Crystal  Space group  Functional  Unsigned quadrupole coupling constant (QCC) of Zr [MHz]  max. NQR freq. (Zr) [MHz]
Sc<sub>2</sub>Zn<sub>3</sub>Zr  P-3m1, trigonal  r2SCAN meta-GGA  12.1  3.64